Simulation summary

- silicon-I, interstitial iridium atom (Ir_i), charge 0, spin 1/2, about Cs symmetry, nucleus: Si with 4 Si at 2.36 to 2.37 Å, 5.95 Å from the atom with the most spin, mean of 2 alike: r²SCAN on HSE06 geometries spin-up minus spin-down electron count in the atom's Voronoi cell 0.015 electrons
- 4H-silicon carbide, complex formed by the carbon self-interstitial and an interstitial hydrogen atom (C_i–H_i), 4H polytype, charge 0, spin 1/2, about Cs symmetry, nucleus: C with 1 H at 1.09 Å, 1 C at 1.40 Å and 2 Si at 1.81 Å, part of the defect, 1.4 Å from the atom with the most spin: r²SCAN on HSE06 geometries spin-up minus spin-down electron count in the atom's Voronoi cell 0.061 electrons